Simulation summary

With transition-state theory with Eckart tunneling on ωB97M-V//ωB97X-D3(BJ), we obtain for the gas-phase reaction WF6 + B(OH)(OSiH3)2 → W(OB(OSiH3)2)F5 + HF (second reactant: a molecular model of boron's hydroxyl; surface modeled: silica) (remark: not checked against measurements) a log₁₀ of the second-order rate constant (cm³ molecule⁻¹ s⁻¹) in the infinite-pressure limit at 100 °C of -26.6, a log₁₀ of the second-order rate constant (cm³ molecule⁻¹ s⁻¹) in the infinite-pressure limit at 200 °C of -24.2, a log₁₀ of the second-order rate constant (cm³ molecule⁻¹ s⁻¹) in the infinite-pressure limit at 300 °C of -22.6 and a log₁₀ of the second-order rate constant (cm³ molecule⁻¹ s⁻¹) in the infinite-pressure limit at 400 °C of -21.5.
Calculations on Ga(CH$_3$)$_3$ + BCl$_3$ → Ga(CH$_3$)$_2$Cl + BCl$_2$CH$_3$ (gas-phase ligand exchange) with transition-state theory with Eckart tunneling on PW6B95-D3(BJ)//ωB97X-D3(BJ) (remark: not checked against measurements) yield a log₁₀ of the second-order rate constant (cm³ molecule⁻¹ s⁻¹) in the infinite-pressure limit at 100 °C of -18.2, a log₁₀ of the second-order rate constant (cm³ molecule⁻¹ s⁻¹) in the infinite-pressure limit at 200 °C of -17.4, a log₁₀ of the second-order rate constant (cm³ molecule⁻¹ s⁻¹) in the infinite-pressure limit at 300 °C of -16.9 and a log₁₀ of the second-order rate constant (cm³ molecule⁻¹ s⁻¹) in the infinite-pressure limit at 400 °C of -16.5.
Calculations on the homogeneous gas reaction AlCl₃ + SiH₃ → AlCl₂ + SiH₃Cl (abstraction route) with transition-state theory with Eckart tunneling on r²SCAN-D4//ωB97X-D3(BJ) yield a log₁₀ of the second-order rate constant (cm³ molecule⁻¹ s⁻¹) in the infinite-pressure limit at 100 °C of -15.5, a log₁₀ of the second-order rate constant (cm³ molecule⁻¹ s⁻¹) in the infinite-pressure limit at 200 °C of -15.1, a log₁₀ of the second-order rate constant (cm³ molecule⁻¹ s⁻¹) in the infinite-pressure limit at 300 °C of -14.7 and a log₁₀ of the second-order rate constant (cm³ molecule⁻¹ s⁻¹) in the infinite-pressure limit at 400 °C of -14.5.
Calculations on ZnCl$_2$ + SiH$_2$Cl$_2$ → ZnHCl + SiHCl$_3$ (gas-phase ligand exchange) with transition-state theory with Eckart tunneling on PW6B95-D3(BJ)//ωB97X-D3(BJ) (remark: not checked against measurements) yield a log₁₀ of the second-order rate constant (cm³ molecule⁻¹ s⁻¹) in the infinite-pressure limit at 100 °C of -24.6, a log₁₀ of the second-order rate constant (cm³ molecule⁻¹ s⁻¹) in the infinite-pressure limit at 200 °C of -22.3, a log₁₀ of the second-order rate constant (cm³ molecule⁻¹ s⁻¹) in the infinite-pressure limit at 300 °C of -20.9 and a log₁₀ of the second-order rate constant (cm³ molecule⁻¹ s⁻¹) in the infinite-pressure limit at 400 °C of -19.8.
With transition-state theory with Eckart tunneling on r²SCAN-D4//ωB97X-D3(BJ), we obtain for the gas-phase reaction Ru(TMM)(CO)$_2$ + CH$_3$OH → RuH(CH$_3$O)(TMM)(CO)$_2$ (tmm: trimethylenemethane) (remark: the same calculation in ωB97M-V missed its lab check on rates; may be far slower at low pressure) a log₁₀ of the second-order rate constant (cm³ molecule⁻¹ s⁻¹) in the infinite-pressure limit at 100 °C of -24.3, a log₁₀ of the second-order rate constant (cm³ molecule⁻¹ s⁻¹) in the infinite-pressure limit at 200 °C of -22.3, a log₁₀ of the second-order rate constant (cm³ molecule⁻¹ s⁻¹) in the infinite-pressure limit at 300 °C of -20.9 and a log₁₀ of the second-order rate constant (cm³ molecule⁻¹ s⁻¹) in the infinite-pressure limit at 400 °C of -19.9.
Calculations on the gas-phase ligand exchange Pt(CH3)2(cod) + AlH3 → PtH(CH3)(cod) + AlH2(CH3) (cod: 1,5-cyclooctadiene) with transition-state theory with Eckart tunneling on PBE0-D3(BJ)//ωB97X-D3(BJ) (remark: not checked against measurements; one step's saddle wasn't found in DFT; overstated, as the saddle lies below the reactants) yield a log₁₀ of the second-order rate constant (cm³ molecule⁻¹ s⁻¹) in the infinite-pressure limit at 100 °C of -9.4, a log₁₀ of the second-order rate constant (cm³ molecule⁻¹ s⁻¹) in the infinite-pressure limit at 200 °C of -9.4, a log₁₀ of the second-order rate constant (cm³ molecule⁻¹ s⁻¹) in the infinite-pressure limit at 300 °C of -9.5 and a log₁₀ of the second-order rate constant (cm³ molecule⁻¹ s⁻¹) in the infinite-pressure limit at 400 °C of -9.9.
Calculations on the gas-phase reaction WF6 + SiF(OH)(OSiH3)2 → W(OSiF(OSiH3)2)F5 + HF (second reactant: a molecular model of a silanol beside a fluoride; surface modeled: silica) with transition-state theory with Eckart tunneling on PW6B95-D3(BJ)//ωB97X-D3(BJ) (remark: not checked against measurements) yield a log₁₀ of the second-order rate constant (cm³ molecule⁻¹ s⁻¹) in the infinite-pressure limit at 100 °C of -23.9, a log₁₀ of the second-order rate constant (cm³ molecule⁻¹ s⁻¹) in the infinite-pressure limit at 200 °C of -22.3, a log₁₀ of the second-order rate constant (cm³ molecule⁻¹ s⁻¹) in the infinite-pressure limit at 300 °C of -21.2 and a log₁₀ of the second-order rate constant (cm³ molecule⁻¹ s⁻¹) in the infinite-pressure limit at 400 °C of -20.5.
Calculations on the gas-phase abstraction Ir(MeCp)(cod) + CH3 → Ir(cyclo[CH2CH2CHCHCH2CHCHCH])(MeCp) + CH4 (cod: 1,5-cyclooctadiene) with transition-state theory with Eckart tunneling on PW6B95-D3(BJ)//ωB97X-D3(BJ) (remark: not checked against measurements) yield a log₁₀ of the second-order rate constant (cm³ molecule⁻¹ s⁻¹) in the infinite-pressure limit at 100 °C of -16.2, a log₁₀ of the second-order rate constant (cm³ molecule⁻¹ s⁻¹) in the infinite-pressure limit at 200 °C of -15.7, a log₁₀ of the second-order rate constant (cm³ molecule⁻¹ s⁻¹) in the infinite-pressure limit at 300 °C of -15.3 and a log₁₀ of the second-order rate constant (cm³ molecule⁻¹ s⁻¹) in the infinite-pressure limit at 400 °C of -14.9.
With transition-state theory with Eckart tunneling on r²SCAN-D4//ωB97X-D3(BJ), we obtain for the gas-phase reaction Zr(N(CH3)2)4 + cyclo[NHSiH2NHSiH2] → Zr(cyclo[NSiH2NHSiH2])(N(CH3)2)3 + HN(CH3)2 (second reactant: a molecular model of a silazane ring of two Si; surface modeled: silicon nitride) (remark: not checked against measurements; a structure keeps a stray imaginary mode; overstated, as the saddle lies below the reactants) a log₁₀ of the second-order rate constant (cm³ molecule⁻¹ s⁻¹) in the infinite-pressure limit at 100 °C of -15.1, a log₁₀ of the second-order rate constant (cm³ molecule⁻¹ s⁻¹) in the infinite-pressure limit at 200 °C of -15.2, a log₁₀ of the second-order rate constant (cm³ molecule⁻¹ s⁻¹) in the infinite-pressure limit at 300 °C of -15.2 and a log₁₀ of the second-order rate constant (cm³ molecule⁻¹ s⁻¹) in the infinite-pressure limit at 400 °C of -15.2.
Calculations on the gas-phase ligand exchange InCp + Al(CH3)3 → In(CH3) + Al(CH3)2Cp with transition-state theory with Eckart tunneling on ωB97M-V//ωB97X-D3(BJ) (remark: not checked against measurements; a lower saddle may exist) yield a log₁₀ of the second-order rate constant (cm³ molecule⁻¹ s⁻¹) in the infinite-pressure limit at 100 °C of -27.0, a log₁₀ of the second-order rate constant (cm³ molecule⁻¹ s⁻¹) in the infinite-pressure limit at 200 °C of -24.3, a log₁₀ of the second-order rate constant (cm³ molecule⁻¹ s⁻¹) in the infinite-pressure limit at 300 °C of -22.5 and a log₁₀ of the second-order rate constant (cm³ molecule⁻¹ s⁻¹) in the infinite-pressure limit at 400 °C of -21.2.
With transition-state theory with Eckart tunneling on PW6B95-D3(BJ)//ωB97X-D3(BJ), we obtain for the gas-phase reaction Ru(chd)(CO)2 + Si(NH2)4 → RuH(NHSi(NH2)3)(chd)(CO)2 (second reactant: a molecular model of an amino group; surface modeled: silicon nitride; chd: 1,3-cyclohexadiene) (remark: not checked against measurements) a log₁₀ of the second-order rate constant (cm³ molecule⁻¹ s⁻¹) in the infinite-pressure limit at 100 °C of -28.2, a log₁₀ of the second-order rate constant (cm³ molecule⁻¹ s⁻¹) in the infinite-pressure limit at 200 °C of -25.6, a log₁₀ of the second-order rate constant (cm³ molecule⁻¹ s⁻¹) in the infinite-pressure limit at 300 °C of -23.9 and a log₁₀ of the second-order rate constant (cm³ molecule⁻¹ s⁻¹) in the infinite-pressure limit at 400 °C of -22.6.
With transition-state theory with Eckart tunneling on PW6B95-D3(BJ)//ωB97X-D3(BJ), we obtain for the oxidative addition reaction Rh(acac)(g) + SiH$_2$Cl$_2$(g) → Rh(SiH$_2$Cl)(acac)Cl(g) (acac: acetylacetonate) (remark: the same calculation in ωB97M-V missed its lab check on rates; in ωB97M-V at 300 °C it's limited by collisions, so only an upper bound; a ground state's spin is unsure; needs a change of spin, so may be far slower; overstated, as the saddle lies below the reactants; may be far slower at low pressure) a log10 of the singlet-channel high-pressure limiting rate coefficient in cm³ molecule⁻¹ s⁻¹ at 100 °C of -9.6, a log10 of the singlet-channel high-pressure limiting rate coefficient in cm³ molecule⁻¹ s⁻¹ at 200 °C of -9.5, a log10 of the singlet-channel high-pressure limiting rate coefficient in cm³ molecule⁻¹ s⁻¹ at 300 °C of -9.5 and a log10 of the singlet-channel high-pressure limiting rate coefficient in cm³ molecule⁻¹ s⁻¹ at 400 °C of -9.4.
Calculations on the vapor-phase conversion of Co(CO)$_3$ into Co(NH$_2$)$_2$(CO)$_3$ via N$_2$H$_4$ oxidative addition with transition-state theory with Eckart tunneling on CCSD(T)//ωB97X-D3(BJ) (remark: the same calculation in ωB97M-V missed its lab check on rates; a large T1 diagnostic; may be far slower at low pressure; its basis overbinds saddles with such heavy atoms, so the barrier is probably too low) yield a log₁₀ of the second-order rate constant (cm³ molecule⁻¹ s⁻¹) in the infinite-pressure limit at 100 °C of -19.8, a log₁₀ of the second-order rate constant (cm³ molecule⁻¹ s⁻¹) in the infinite-pressure limit at 200 °C of -18.9, a log₁₀ of the second-order rate constant (cm³ molecule⁻¹ s⁻¹) in the infinite-pressure limit at 300 °C of -18.2 and a log₁₀ of the second-order rate constant (cm³ molecule⁻¹ s⁻¹) in the infinite-pressure limit at 400 °C of -17.6.
With transition-state theory with Eckart tunneling on PW6B95-D3(BJ)//ωB97X-D3(BJ), we obtain for the gas-phase reaction SiHCl$_3$ + CH$_3$CH(CH$_3$)OH → SiCl$_3$OCH(CH$_3$)$_2$ + H$_2$ (remark: the same calculation in ωB97M-V missed its lab check on rates) a log₁₀ of the second-order rate constant (cm³ molecule⁻¹ s⁻¹) in the infinite-pressure limit at 100 °C of -30.0, a log₁₀ of the second-order rate constant (cm³ molecule⁻¹ s⁻¹) in the infinite-pressure limit at 200 °C of -27.0, a log₁₀ of the second-order rate constant (cm³ molecule⁻¹ s⁻¹) in the infinite-pressure limit at 300 °C of -25.1 and a log₁₀ of the second-order rate constant (cm³ molecule⁻¹ s⁻¹) in the infinite-pressure limit at 400 °C of -23.6.
Calculations on Ga(CH$_3$)$_3$ + TiCl$_4$ → Ga(CH$_3$)$_2$Cl + Ti(CH$_3$)Cl$_3$ (gas-phase ligand exchange) with transition-state theory with Eckart tunneling on PW6B95-D3(BJ)//ωB97X-D3(BJ) (remark: not checked against measurements; a lower saddle may exist) yield a log₁₀ of the second-order rate constant (cm³ molecule⁻¹ s⁻¹) in the infinite-pressure limit at 100 °C of -16.1, a log₁₀ of the second-order rate constant (cm³ molecule⁻¹ s⁻¹) in the infinite-pressure limit at 200 °C of -15.9, a log₁₀ of the second-order rate constant (cm³ molecule⁻¹ s⁻¹) in the infinite-pressure limit at 300 °C of -15.8 and a log₁₀ of the second-order rate constant (cm³ molecule⁻¹ s⁻¹) in the infinite-pressure limit at 400 °C of -15.7.
With transition-state theory with Eckart tunneling on r²SCAN-D4//ωB97X-D3(BJ), we obtain for the gas-phase conversion of TiI₄ to Ti(OOH)I₃ via protonolysis by H₂O₂ with release of HI (remark: the same calculation in ωB97M-V missed its lab check on rates) a log₁₀ of the second-order rate constant (cm³ molecule⁻¹ s⁻¹) in the infinite-pressure limit at 100 °C of -12.4, a log₁₀ of the second-order rate constant (cm³ molecule⁻¹ s⁻¹) in the infinite-pressure limit at 200 °C of -12.8, a log₁₀ of the second-order rate constant (cm³ molecule⁻¹ s⁻¹) in the infinite-pressure limit at 300 °C of -13.0 and a log₁₀ of the second-order rate constant (cm³ molecule⁻¹ s⁻¹) in the infinite-pressure limit at 400 °C of -13.1.